PdFe [Pm3̄m] | MEAM (force field) (remark: not the ground state) | energy relative to the P3m1 structure: 160.9 meV/atom
4H-SiC, initialized in the P63mc phase | LDA (remark: doubtful: it includes the strain energy of another functional's geometry) | energy relative to the P3m1 structure: -0.14 meV/atom
ZnMg₃O₄ [P4/mmm] | PBEsol (remark: doubtful: it includes the strain energy of another functional's geometry) | energy relative to the P3m1 structure: -75.35 meV/atom
Zn2SSe [R3m] | SevenNet-l3i5 (machine-learned potential) | energy relative to the P3m1 structure: -9.17 meV/atom